DFT results

compound, space group, case, functional, remark, result
substitutional Ti on the Sc sublattice at the L12 Al3Sc Σ11[1-10](113) STGB, -, solute concentration at the boundary of 1 atom/1.11 nm², RPBE, not checked against measurements, energy change on moving the solute from a substitutional site in bulk Al3Sc to the most stable segregation site -0.17 eV
"Si(111) bearing one H per top Si atom, following adsorption of 3.5 HCl per nm²", -, "removal of one surface atom as SiCl4(g), A = 1.15 nm² per surface cell", RPBE//r2SCAN+rVV10, "not checked against measurements; a rebuilt layer, which a real surface needn't reach; an upper bound", "E_removal (easiest site found, any ligands from the surface) 1.69 eV"
F at an interstitial site in amorphous In-Ga-Zn oxide (In:Ga:Zn = 2:2:1 at. ratio), -, "charge -1, as a fluoride ion, with F bonded to Ga at 2.15 Å, Ga at 2.25 Å, In at 2.27 Å", r²SCAN, a learned potential made the glass, highest harmonic vibrational frequency of the defect atoms (host fixed) 328 cm⁻¹; atoms-in-molecules (AIM) charge on that fluorine atom -0.81 e
PtAl, #198, "isolated 1.71 nm thick (100) slab, 14 atomic layers, both surfaces Al/Pt-terminated and cut 0.92 Å above the next Al/Pt plane, T = 300 K, transport along the higher-conductivity in-plane <100> direction", r²SCAN, not checked against measurements, Sharvin conductance per width GSh/W at a Fermi-level offset of -0.2 eV 5.23 G₀/nm; Sharvin conductance per width GSh/W at a Fermi-level offset of -0.1 eV 4.41 G₀/nm; Sharvin conductance per width GSh/W at a Fermi-level offset of +0.1 eV 5.70 G₀/nm; Sharvin conductance per width GSh/W at a Fermi-level offset of +0.2 eV 6.03 G₀/nm
amorphous InGaZnO4 (cooled at 3 K/ps), -, "In atom (bonded to 5 O and 1 H; to 5 O without the defect; 2.13 Å from the defect) at interstitial H (charge -1; as H on metal; nearest metals Ga at 1.6 Å, In at 2.1 Å, Zn at 2.6 Å, Zn at 3.2 Å and Zn at 3.3 Å)", r²SCAN, "such values missed their lab check, which had only other elements; a learned potential made the glass; usually not the lowest form at this charge; includes a lasting rearrangement of the glass", ¹¹⁵In C_Q 214 MHz; electric-field-gradient (EFG) asymmetry η 0.46
isolated Mo adatom on a pseudomorphic Cu monolayer on Rh(111), -, -, RPBE, "not checked against measurements; the adatom is metastable, as it's lower once it enters or rearranges the surface; it may sink or react before it hops; it's partly embedded in the top layer; the added element's arrangement is assumed", Ea for hopping along the fast-diffusion direction 0.601 eV; surface exchange barrier 0.009 eV
amorphous In-Ga-Zn oxide (In:Ga:Zn = 2:1:2), -, "O atom (bonded to 1 Ga and 3 Zn; 3.85 Å from the defect) at an O vacancy holding one H (charge -1; as H on metal; the missing O was bonded to 1 In, 1 Ga and 1 Zn; nearest metals Ga at 1.8 Å, Zn at 2.0 Å, In at 2.5 Å, Zn at 3.0 Å and Zn at 3.3 Å)", r²SCAN, "such values missed their lab check; a learned potential made the glass; it may ionize in a larger cell; metals trap two of the electrons, and in HSE06 such forms are almost never as stable as charge +1; includes a lasting rearrangement of the glass", ¹⁷O quadrupolar coupling constant C_Q 2.78 MHz; electric-field-gradient (EFG) asymmetry η 0.70
WSi2, I4/mmm, "C11b structure, in shear on (013) along [100], other stresses relaxed", RPBE, -, Cauchy shear stress at 1.4% shear strain 2.74 GPa; Cauchy shear stress at 3.5% shear strain 6.80 GPa; Cauchy shear stress at 7% shear strain 13.1 GPa; Cauchy shear stress at 10.5% shear strain 18.6 GPa; Cauchy shear stress at 14% shear strain 23.0 GPa; Cauchy shear stress at 17.5% shear strain 25.8 GPa
ordered Hf0.5Zr0.5O2, #7, "substitutional manganese impurity at the hafnium site (Mn_Hf), ordered alloy, lowest-energy configuration for each charge state", HSE06, the supercell may bias an open shell's anisotropy; not checked against measurements, "lowest principal value of the defect elastic dipole, q = -2, Fermi energy at the valence-band maximum (expansion positive) 1.8 eV; middle eigenvalue of the elastic dipole tensor, charge state -2, EF at the valence band maximum (positive for lattice expansion) 8.7 eV; maximum principal elastic dipole, charge -2, EF − E_VBM = 0 (positive for expansion) 9.4 eV"
Pca2_1 HfO2 (101) slab in vacuum (6 cation layers), -, "spontaneous polarization along c, positive termination gains 1 F⁻ and negative termination has 1 O swapped for F, both per 36 Å²", one-shot HSE06 on r2SCAN+rVV10 orbitals and geometries, not checked against measurements; the k-mesh can miss a band edge, "electron affinity E_vac − EC (bulk EC, surface with positive bound polarization charge) 1.93 eV; bulk-referenced electron affinity (negative polarization face) 2.34 eV"
ZrCl3 adsorbed on Si-terminated ZrSi2(021) (axes c < a < b), -, -, rev-vdW-DF2, this method missed its lab check, "binding energy to the surface (negative if bound) -3.45 eV; formation energy (reference species: Zr(s), HCl(g), H2(g)) -6.15 eV"
Zn(C2H5)/Cu(111) adsorption system, -, -, rev-vdW-DF2, -, net charge of the adsorbed species by Bader analysis 0.21 e; work function shift on adsorption at 1 adsorbate per 0.9 nm² -0.24 eV; highest adsorbate normal-mode frequency (harmonic approximation) 3003 cm⁻¹
Si(CH3)(N(CH3)2) adsorbate on Mo(110), -, -, RPBE//rev-vdW-DF2, the same calculation in rev-vdW-DF2 missed its lab check, formation energy w.r.t. CH4(g) + SiH4(g) + NH3(g) + H2(g) 1.47 eV
gaseous IrO2I⁻, -, "doublet, anion of: iododioxoiridium", ωB97X-D3(BJ), -, distance from central Ir to ligand O 1.726 angstrom; distance between Ir and I 2.560 angstrom; I-Ir-O bond angle 116 deg; bond angle ∠(O–Ir–O) 129 deg
AlN, P63mc, "cleavage through a sheet of interstitial H in the (10-10) plane, wurtzite structure, 12.95 H per nm² or 2 per primitive cell of the plane, neutral cell, cut between atomic planes 1.79 Å apart, with Al and N outermost on both sides", r²SCAN, not checked against measurements; may depend on the slab's thickness; the guests' form in the crystal is probably only metastable, "change in relaxed work of separation per H atom (bulk-to-surface segregation energy, negative if embrittling) -2.22 eV; relative change in relaxed W_sep vs. the pure crystal -95.3 %; relaxed cleavage energy (sum over both faces) 0.229 J/m^2"
"hydroxylated wurtzite ZnO(0001), with 5.6 bridging OH per nm²", -, "S atom (in CH3O3S; bonded to 3 O and C) of the adsorbed product of the step OH* + MeSO3H → O3SMe* + H2O, coverage 0.92 per nm²", HSE06 ΔSCF on r2SCAN+rVV10 geometries, "its lab check passed, but had no case like this; the slab has an unscreened polarization field; the slab's own field lowers the top's lines by roughly 0.2 eV against the substrate's; the product may have lower forms", "S 2p3/2 core-level binding energy (CLBE, from the surface's pre-adsorption vacuum level, aligned to one measured peak) 172.73 eV"